Simulation summary

Task: estimate the r²SCAN ΔSCF on r²SCAN+rVV10 geometries result for an O atom (in C9H17HfN2O3; bonded to 2 O) of the adsorbed product of the step O-Hf(C5H5)(NMe2)2* + O3 → O-Hf(C5H5)(NMe2)(NMeCH2-OOOH)* (earlier: HfCp(NMe2)3 binds at O-H and loses NMe2 as HNMe2) on α-cristobalite SiO₂(101) surface with 4.9 single silanol groups per nm² (coverage 0.61 × 10¹⁴ cm⁻²) (remark: its lab check passed, but had no case like this; the product may have lower forms).
Answer: O 1s core-level shift excluding final-state screening, relative to the same line of the substrate 3.18 eV